Simulation summary

| Compound | Space group | System | Method | Remark | Result |
|---|---|---|---|---|---|
| HfZrO4 | Pc | Sc on Hf's site next to Y on Zr's site, polar orthorhombic phase, Hf and Zr in alternate (001) planes, charge 0 | DFT (r2SCAN) | such values missed their lab check | initial-state O 1s core-level binding-energy shift relative to the perfect crystal (single atom 4.0 Å from the defect center, lower value of the 2 inequivalent sites at that distance) -0.23 eV; initial-state O 1s core-level binding energy shift relative to the pristine crystal for an atom 4.0 Å from the defect center (higher value of 2 inequivalent site types at that distance) -0.09 eV; initial-state O 1s BE shift vs. pristine bulk (one atom, 4.5 Å from defect center) 0.29 eV; initial-state O 1s BE shift vs. pristine bulk (one atom, 4.9 Å from defect center) 0.32 eV |
| m-zirconia | - | Sc-for-Zr substitution complexed with a vacancy on the O sublattice, -1 charge state, on the oxygen site with 4 zirconium neighbors between 2.15 and 2.27 Å | DFT (r2SCAN) | such values missed their lab check | initial-state O 1s core-level binding-energy shift relative to the perfect crystal (single atom 3.2 Å from the defect center, lower value of the 2 inequivalent sites at that distance) -0.42 eV; initial-state O 1s core-level binding energy shift relative to the pristine crystal for an atom 3.2 Å from the defect center (higher value of 2 inequivalent site types at that distance) -0.17 eV; mean initial-state O 1s binding energy shift of 2 atoms at 3.4 Å from the defect centre, relative to the pristine crystal 0.01 eV; initial-state O 1s BE shift vs. pristine bulk (one atom, 4.2 Å from defect center) -0.17 eV |
| β-gallium oxide | C2/m | In-for-Ga substitution complexed with a Li interstitial, +1 charge state, on the gallium site with 6 oxygen neighbors between 1.94 and 2.07 Å | DFT (r2SCAN) | such values missed their lab check | initial-state O 1s BE shift vs. pristine bulk (one atom, 0.6 Å from defect center) 0.50 eV; initial-state O 1s core-level binding-energy shift relative to the perfect crystal (single atom 2.4 Å from the defect center, lower value of the 2 inequivalent sites at that distance) 0.37 eV; initial-state O 1s core-level binding energy shift relative to the pristine crystal for an atom 2.4 Å from the defect center (higher value of 2 inequivalent site types at that distance) 0.54 eV; initial-state O 1s BE shift vs. pristine bulk (one atom, 2.6 Å from defect center) 0.32 eV; initial-state O 1s BE shift vs. pristine bulk (one atom, 3.0 Å from defect center) 0.55 eV; initial-state O 1s BE shift vs. pristine bulk (one atom, 3.1 Å from defect center) 0.56 eV |
| m-hafnium oxide | - | Ca-for-Hf substitution complexed with a H interstitial, charge state -1 | DFT (r2SCAN) | such values missed their lab check | initial-state O 1s BE shift vs. pristine bulk (one atom, 1.4 Å from defect center) 0.67 eV; initial-state O 1s BE shift vs. pristine bulk (one atom, 1.7 Å from defect center) -0.54 eV; initial-state O 1s BE shift vs. pristine bulk (one atom, 2.4 Å from defect center) -0.64 eV; initial-state O 1s BE shift vs. pristine bulk (one atom, 2.6 Å from defect center) -0.50 eV; initial-state O 1s BE shift vs. pristine bulk (one atom, 2.7 Å from defect center) -0.62 eV; initial-state O 1s BE shift vs. pristine bulk (one atom, 3.1 Å from defect center) -0.67 eV |